At the r2SCAN level, InBO₂ (R3̄m) shows a calculated Kane parameter Ep for the transition across the lowest direct bandgap of 6.26 eV.
At the r2SCAN level, monoclinic B₂S₃ (P2₁/c) shows a calculated Kane parameter Ep for the transition across the lowest direct bandgap of 0.00 eV.
According to r2SCAN, SnMoO₃F₂ (P1) (gap: G0W0, wavelength: 589, thickness: 500) has a calculated Kane parameter Ep for the transition across the lowest direct bandgap of 0.32 eV.
According to r2SCAN+rVV10, Cu2ZrBr6 (Cm) has a calculated Kane parameter Ep for the transition across the lowest direct bandgap of 0.10 eV.
According to r2SCAN+D4, Li₂TiS₃ (C2/m) has a calculated Kane parameter Ep for the transition across the lowest direct bandgap of 0.00 eV.
According to r2SCAN, cubic CaTa₂O₆ has a calculated Kane parameter Ep for the transition across the lowest direct bandgap of 0.16 eV.
According to r2SCAN, Li₂Mg₂S₃ (R3̄m) (gap: HSE06, wavelength: 589, thickness: 500) has a calculated Kane parameter Ep for the transition across the lowest direct bandgap of 4.10 eV.
At the r2SCAN+rVV10 level, NbOCl₂ (C2) shows a calculated Kane parameter Ep for the transition across the lowest direct bandgap of 0.00 eV.
According to r2SCAN+D4, NbBr₅ (C2/m) has a calculated Kane parameter Ep for the transition across the lowest direct bandgap of 0.00 eV.
According to r2SCAN+rVV10, Na₂TeI₂Cl₄ (Pnnm) has a calculated Kane parameter Ep for the transition across the lowest direct bandgap of 6.41 eV.
At the r2SCAN+rVV10 level, Cs2SnI6 (Fm-3m) shows a calculated Kane parameter Ep for the transition across the lowest direct bandgap of 0.00 eV and a calculated absorption onset relative to the band gap of 0.51 eV.
According to r2SCAN+rVV10, LiSrP (Pnma) (gap: HSE06, wavelength: 589, thickness: 500) has a calculated Kane parameter Ep for the transition across the lowest direct bandgap of 0.00 eV.
According to r2SCAN, Ca₃Zn₂As₂H₄ (R3̄m) has a calculated Kane parameter Ep for the transition across the lowest direct bandgap of 0.00 eV and a calculated absorption onset relative to the band gap of 1.51 eV.
According to r2SCAN+rVV10, cubic K₂TeCl₆ (Fm3̄m) (gap: HSE06, wavelength: 589, thickness: 500) has a calculated Kane parameter Ep for the transition across the lowest direct bandgap of 1.68 eV.
At the r2SCAN level, thortveitite-type Ca₂As₂O₇ shows a calculated Kane parameter Ep for the transition across the lowest direct bandgap of 1.17 eV.
According to r2SCAN, ScSBr (Pmmn) (gap: G0W0, wavelength: 589, thickness: 500) has a calculated Kane parameter Ep for the transition across the lowest direct bandgap of 0.00 eV.
At the r2SCAN+rVV10 level, GaSbO4 (Cmmm) shows a calculated Kane parameter Ep for the transition across the lowest direct bandgap of 0.00 eV.
According to r2SCAN+rVV10, NaBaAs (P6̄2m) has a calculated Kane parameter Ep for the transition across the lowest direct bandgap of 0.30 eV.
According to r2SCAN+rVV10, NaBaP (P4/nmm) has a calculated Kane parameter Ep for the transition across the lowest direct bandgap of 1.63 eV.
According to r2SCAN+rVV10, RbNa₂Ag₃As₂ (R3̄m) has a calculated Kane parameter Ep for the transition across the lowest direct bandgap of 3.99 eV and a calculated absorption onset relative to the band gap of 0.03 eV.
At the r2SCAN+rVV10 level, AsPSe₃ (R3m) shows a calculated Kane parameter Ep for the transition across the lowest direct bandgap of 0.54 eV.
According to r2SCAN, NaAs (P2₁/c) has a calculated Kane parameter Ep for the transition across the lowest direct bandgap of 0.78 eV.
According to r2SCAN, In2(BF4)F (P-1) has a calculated Kane parameter Ep for the transition across the lowest direct bandgap of 1.26 eV.
According to r2SCAN, r-BN (R3m) (gap: HSE06, wavelength: 589, thickness: 500) has a calculated Kane parameter Ep for the transition across the lowest direct bandgap of 5.72 eV.
According to r2SCAN, RbCd₂As₂H (I4mm) has a calculated Kane parameter Ep for the transition across the lowest direct bandgap of 4.24 eV and a calculated absorption onset relative to the band gap of 0.21 eV.
According to r2SCAN, Na₁₂Ti₂SiS₁₂ (P4̄2₁c) (gap: HSE06, wavelength: 589, thickness: 500) has a calculated Kane parameter Ep for the transition across the lowest direct bandgap of 0.16 eV.
According to r2SCAN+D4, HfTi₂Se₂S₄ (Cm) (gap: HSE06, wavelength: 1350, thickness: 500) has a calculated Kane parameter Ep for the transition across the lowest direct bandgap of 0.10 eV.
At the r2SCAN+rVV10 level, Cs2PoI6 (Fm-3m) shows a calculated Kane parameter Ep for the transition across the lowest direct bandgap of 3.49 eV and a calculated absorption onset relative to the band gap of 0.34 eV.
According to r2SCAN+rVV10, SrPtS (Pnma) (gap: HSE06, wavelength: 589, thickness: 500) has a calculated Kane parameter Ep for the transition across the lowest direct bandgap of 1.50 eV.
According to r2SCAN+D4, MoS₂ (P6̄m2) has a calculated Kane parameter Ep for the transition across the lowest direct bandgap of 2.78 eV and a calculated absorption onset relative to the band gap of 0.45 eV.
According to r2SCAN+rVV10, 3R-ZnIn₂S₄ has a calculated Kane parameter Ep for the transition across the lowest direct bandgap of 0.83 eV and a calculated absorption onset relative to the band gap of 0.66 eV.
According to r2SCAN+rVV10, Sr₂AgPI₂ (P6₃/mmc) has a calculated Kane parameter Ep for the transition across the lowest direct bandgap of 6.86 eV.